DFT results

1. homogeneous gas reaction in which AlF3 and SiCl(CH3)3 swap ligands to yield AlClF2 and SiF(CH3)3: PW6B95-D3(BJ)//ωB97X-D3(BJ) (remark: not checked against measurements) reaction enthalpy at 298 K -17.0 kJ/mol
2. interstitial O near the interface of Al2O3 on cation-terminated In0.5Ga0.5As(001), 6.0 Å into the In0.5Ga0.5As from interface 2, the lower cation-terminated (001) face of In0.5Ga0.5As against Al2O3, bonded to 1 As + 1 Ga + 1 In at charge +2, bonded to 2 Ga + 2 In at charge -2: HSE06 (remark: one site in one model; one charge is only metastable; its depth differs with its charge; this method missed its lab check) transition level above valence band of amorphous Al2O3 (0/-2) 2.98 eV, transition level below conduction band of amorphous Al2O3 (0/-2) 2.46 eV
3. moly disilicide (space group No. 139), cleavage along a (001) plane doped with B at Si sites, C11b-type structure, B coverage 2.44 nm⁻² (1 per 4 in-plane primitive cells), neutral supercell, cut across a 1.33 Å interplanar gap, both faces Si-terminated: r2SCAN (remark: not checked against measurements) change in the relaxed work of separation per B atom (its segregation energy from the crystal to the new surface, negative if it embrittles) -1.17 eV, relative change in the relaxed work of separation (from the pure crystal's) -9.3 %, relaxed work of separation (both faces together) 4.47 J/m²
4. Zr-doped InP (F-43m, 6.1×10²⁰ cm⁻³, 3.12% of In sites substituted), periodic array of neutral dopants, undoped r2SCAN+rVV10 lattice, site symmetry -42m, no SOC: r2SCAN (remark: not checked against measurements; another form is close in energy, and other methods may prefer it; dopant states pin the Fermi level, so the carrier count is an estimate) mean energy of the lowest majority-spin Zr d level in the conduction band (above the valence band edge) 1.35 eV, bottom of the lowest majority-spin Zr d level in the conduction band (above the valence band edge) 1.28 eV, top of the lowest majority-spin Zr d level in the conduction band (above the valence band edge) 1.41 eV, filling of the lowest majority-spin Zr d level in the conduction band 95 %, share on Zr of the lowest majority-spin Zr d level in the conduction band 63 %
5. OsAl (space group Pm-3m), Cd migration by the vacancy mechanism, on Al's site, paired with a vacancy of Al: RPBE on r2SCAN geometries (remark: not checked against measurements; an upper bound; activation energies built on it missed their lab check) migration barrier (in all three dimensions) 3.75 eV, top of the highest hop in which the guest moves (above the lowest guest-vacancy pair) 3.57 eV
6. m-zirconium(IV) oxide, niobium–germanium defect pair (Nb_Zr–Ge_Zr), charge 0, spin 1/2, about C1 symmetry, nucleus: Nb with 7 O at 1.94 to 2.30 Å, part of the defect, 3.88 Å from the atom with the most spin: PBEsol on HSE06 geometries (remark: not checked against measurements; this charge is never the stable one) quadrupole coupling eQVzz/h of ⁹³Nb -73.0 MHz
7. amorphous SiO2 surface carrying 4.1 × 10¹⁴ OH/cm², band of the Si-O stretch of OH bonded to Si (one mode per cell) at the reacting site after the step O-H* + SiPh(OMe)3 → O-SiPh(OMe)2* + MeOH, cell area 1.5 nm²: PBEsol (remark: not checked against measurements; one small patch, and a learned potential made the glass; the product may have lower forms) infrared intensity (per cell, field normal to the surface) 34 km/mol
8. beta-Ga2O3 (space group C2/m), N on O's site next to a vacancy of Ga, on the Ga site with 4 O neighbours at a mean 1.84 Å and the O site with 3 Ga neighbours at a mean 1.87 Å, net spin 0 μB at charge +2 and 1 μB at charge +1: r2SCAN (remark: one charge is never the lowest (negative U); the same atoms are lower as another defect; it has rearranged away from the named sites; such values missed their lab check) relaxation energy (charge +2, from the geometry of charge +1) 1.45 eV, Huang Rhys factor (charge +2, from the geometry of charge +1) 35, effective phonon energy (charge +2, along the +2/+1 configuration coordinate) 36 meV, effective phonon energy (charge +1, along the +2/+1 configuration coordinate) 38 meV
9. 4H-SiC(0001), with one OH on each top Si atom, surface O atom (bonded to Si, and to W of the adsorbate; 0.1 Å above the adsorbate-free surface's top heavy atom) beside the adsorbed product of the step O-H* + WF6 → O-WF5* + HF, coverage 1.02 per nm²: HSE06 ΔSCF on r2SCAN+rVV10 geometries (remark: its lab check passed, but had no case like this; an idealized termination; the product may have lower forms) core-level O 1s binding energy (from the vacuum level of the adsorbate-free surface, calibrated to one measured line) 537.22 eV
10. lone Ti adatom at a step of Rh(100) whose edge runs along a close-packed row: transition-state theory on RPBE with PBEsol's prefactor (remark: the same calculation in r2SCAN+rVV10 missed its lab check on barriers) rate per path of hopping on the terrace (25 °C) 4.3 s⁻¹, rate per path of hopping on the terrace (100 °C) 1000 s⁻¹, rate per path of hopping on the terrace (250 °C) 500000 s⁻¹, rate per path of hopping on the terrace (400 °C) 1.6e+07 s⁻¹
11. gallium monoarsenide (space group No. 216), Si_As at the Ga-core Lomer edge dislocation, Burgers vector 1/2⟨110⟩, line along ⟨110⟩, glide plane (001), core structure: 5/7 ring, one defect per 16.0 Å of line: r2SCAN (remark: the crystal between the cell's cores is strongly sheared) distance from Si to its nearest atom (in the bulk, charge -1) 2.37 Å, Löwdin charge of Si (in the bulk, charge -1) -0.07 e
12. Ni2Al3 (space group P-3m1), N at a vacancy of Ni near Ni on Al's site, replacing one 2d Al atom: r2SCAN (remark: another form has nearly the same energy) distance from the N defect atom to the nearest Ni site of the perfect lattice 1.30 Å
13. (111)-oriented TiN with one NH on every N site of the next growth layer, surface Ti atom (bonded to 3 N, and to O and C of the adsorbate; 0.8 Å above the adsorbate-free surface's top heavy atom) beside intact adsorbed hexafluoroacetylacetone (enol), surface coverage 1.08 nm⁻²: PBEsol ΔSCF on r2SCAN+rVV10 geometries (remark: its lab check passed, but had no case like this; an idealized termination; its calibration, in a metal, may not carry over; a bond of the surface opens) core-level Ti 2p3/2 binding energy (from the Fermi level, calibrated to one measured line) 455.18 eV
14. anatase TiO2 with 3 B for Ti and 1 interstitial B in 12 formula units, lowest arrangement found, stress-free, space group P1: r2SCAN+rVV10 (remark: not checked against measurements) effective coordination number of B 3.2, largest displacement of O from its ideal site 1.13 Å
15. wurtzite GaN with Sr on 8.33% of the cation sites and Zr on 8.33% of the cation sites, stress-free, one quasi-random Ga40Sr4Zr4N48 cell: PBEsol (remark: not checked against measurements) static permittivity perpendicular to c (at fixed strain) 11.70, static permittivity along c (at fixed strain) 13.75
16. clean (10-10) facet of GaN, ordered monolayer of the phosphonic acid C6H7O3P (R-PO(OH)2 → RPO3H* + H*, R = phenyl, H* on a surface anion), Γ = 4.06 molecules nm⁻², 2/cell: r2SCAN+rVV10 on rev-vdW-DF2 geometries (remark: not checked against measurements; protons moved, so the layer isn't quite the equation's product) reaction energy per molecule (from the uncoated surface and the gas, negative if favourable) -4.92 eV
17. InP (F-43m) at 6.25% Ca occupancy of the In site (1.2×10²¹ Ca atoms per cm³), periodically arranged neutral dopants, cell fixed to the undoped r2SCAN+rVV10 one: r2SCAN (remark: not checked against measurements) change from spin-orbit coupling in the Fermi level's depth in the band (undoped host with as many holes in rigid bands) 0.029 eV
18. wurtzite AlN (space group P63mc), Li on Al's site, net spin 3 μB at charge +1 and 2 μB at charge 0, in a metastable form at charge 0: HSE06 (remark: the spin is unsure; such energies were too low in their lab check) vertical emission energy if radiative (electron capture at charge +1) 4.36 eV, vertical photoionization energy (hole release from charge +1) 1.23 eV
19. the reaction 1/2 [NiCl2]2(g) + 6 SiH3Cl(g) → NiSi2(s) + 4 SiH2Cl2(g) + 5 H2(g): rev-vdW-DF2 (remark: this method missed its lab check, putting depositions too far uphill) electronic reaction energy -4.15 eV, reaction free energy with each gas at 1 bar (200 °C) -5.18 eV, reaction free energy with each gas at 1 bar (300 °C) -5.37 eV, reaction free energy with each gas at 1 bar (400 °C) -5.57 eV
20. amorphous In-Zn oxide (In:Zn = 1:1), O atom (neighbours Zn at 1.94 Å (which has 3 O), Zn at 2.01 Å (4 O), In at 2.11 Å (5 O), In at 2.19 Å (6 O); 2.62 Å from the defect) at an O vacancy with one H 2.7 Å away (charge 0; as H on metal; the missing O was bonded to 2 In and 1 Zn; the metals nearest to the vacant site are In at 1.7 Å, Zn at 2.1 Å, In at 2.2 Å, In at 3.1 Å and Zn at 3.7 Å): LAK on r2SCAN geometries (remark: not checked against measurements; a learned potential made the glass; this form is never the stable one in HSE06) isotropic ¹⁷O hyperfine coupling -30.4 MHz, principal ¹⁷O hyperfine value (smallest in size) -23.0 MHz, principal ¹⁷O hyperfine value (middle in size) -23.0 MHz, principal ¹⁷O hyperfine value (largest in size) -45.3 MHz
21. H/Ge(100)-(2×1) with H-Ge-Ge-H dimers, etch step (*Ge)2(*GeH)Ge(OH) + HF(g) → (*Ge)2GeF(OH) + *GeH2 (HF breaking the Ge-Ge dimer bond), 1.28 nm² surface cell: HSE06-D3(BJ)//r2SCAN+rVV10 with a ωB97M-V cluster correction (remark: not checked against measurements) adsorption energy before reaction (negative if bound) -0.60 eV, reaction energy (from the separated reactants to the product) -0.66 eV
22. bare monoclinic HfO2(-111), Br atom (bonded to O of the surface) of reacted Br2 (split into Br (on Hf) and Br (on O)), coverage 0.76 per nm²: r2SCAN ΔSCF on r2SCAN+rVV10 geometries (remark: its lab check passed, but had no case like this; other products may be lower; less sure, as electrons probably drifted into a level that the hole pulls down) core-level Br 3d5/2 binding energy (from the vacuum level of the adsorbate-free surface, calibrated to one measured line) 75.97 eV
23. Mg-Pt compound Mg3Pt (space group No. 185), r²SCAN geometry: PBEsol + Boltzmann transport with a constant mean free path (remark: the same calculation in r2SCAN missed its lab check; may not be converged) apparent carrier density from the size of the mean Hall coefficient at 295 K 13.0 ×10²² cm⁻³, Hall mobility at 295 K per nm of mean free path 0.351 cm²/(V s)
24. BiSbTe3 (space group No. 10), substitutional lithium impurity at the antimony site, ordered structure, atoms exchanged with the bulk elements: HSE06 (remark: an unsure finite-size correction; not checked against measurements) formation energy with Fermi level in mid gap -1.44 eV, most stable charge with Fermi level in mid gap -2 e, formation energy with Fermi level at valence band top (charge -2) -0.80 eV